formula & symmetry & case & method & result & lab value \\
\hline
Dy$_{8}$In$_{4}$Si$_{7}$ (dysprosium indium silicide) & Amm2 & no spin & r²SCAN & D$_{calc}$ 7.63 g/cc; D(E$_{F}$) 0.307 per eV per atom & - \\
LaTiN$_{2}$ (lanthanum titanium nitride) & P4/nmm & - & r²SCAN & D$_{calc}$ 6.21 g/cc; formation energy with respect to competing phases 56 meV/atom; cohesive energy 6.23 eV atom⁻¹; D(E$_{F}$) 0.33 per eV per atom & - \\
YFe$_{5}$B$_{2}$ (yttrium iron boride) & Immm & - & r²SCAN & D$_{calc}$ 6.87 g/cc; formation energy with respect to competing phases 27 meV/atom; cohesive energy 5.19 eV atom⁻¹; D(E$_{F}$) 0.37 per eV per atom & - \\
intermetallic ReAl$_{6}$ & Cmcm & - & r²SCAN & D$_{calc}$ 5.17 g/cc; formation energy with respect to competing phases 16 meV/atom; cohesive energy 4.35 eV atom⁻¹; D(E$_{F}$) 0.20 per eV per atom & density 5.1 g/cm³ (X-ray) \\
Ba$_{2}$TaN$_{3}$ (barium tantalum nitride) & C2/c & - & r²SCAN & D$_{calc}$ 6.79 g/cc; formation energy with respect to competing phases -256 meV/atom; cohesive energy 5.72 eV atom⁻¹ & - \\
YTe$_{3}$ (yttrium tritelluride) & Cmcm & - & r²SCAN+rVV10 & D$_{calc}$ 6.50 g/cc; formation energy with respect to competing phases -26 meV/atom; cohesive energy 4.03 eV atom⁻¹; D(E$_{F}$) 0.20 per eV per atom & - \\
intermetallic ZrPtCu$_{4}$ & F$\bar{4}$3m & - & r²SCAN & D$_{calc}$ 11.16 g/cc; formation energy with respect to competing phases -31 meV/atom; cohesive energy 4.92 eV atom⁻¹; D(E$_{F}$) 0.24 per eV per atom & - \\
Hg$_{2}$CdTe$_{2}$Se & Imm2 & - & r²SCAN+rVV10 & D$_{calc}$ 7.20 g/cc; formation energy with respect to competing phases 35 meV/atom; cohesive energy 2.07 eV atom⁻¹ & - \\
Rb$_{2}$WSe$_{4}$ (rubidium tetraselenotungstate) & Pnma & - & r²SCAN+rVV10 & D$_{calc}$ 4.83 g/cc; formation energy with respect to competing phases -80 meV/atom; cohesive energy 3.96 eV atom⁻¹ & - \\
Er$_{2}$CuSb$_{4}$ (erbium copper antimonide) & P$\bar{4}$m2 & - & r²SCAN & D$_{calc}$ 8.49 g/cc; formation energy with respect to competing phases 18 meV/atom; D(E$_{F}$) 0.32 per eV per atom & - \\
TbBi$_{2}$O$_{4}$Cl & P4/mmm & - & r²SCAN+D4 & D$_{calc}$ 8.46 g/cc; formation energy with respect to competing phases -86 meV/atom & - \\
intermetallic Zr$_{6}$NiGa$_{2}$ & P$\bar{6}$2m & - & r²SCAN & D$_{calc}$ 6.89 g/cc; formation energy with respect to competing phases 10 meV/atom; cohesive energy 5.38 eV atom⁻¹; D(E$_{F}$) 1.07 per eV per atom & - \\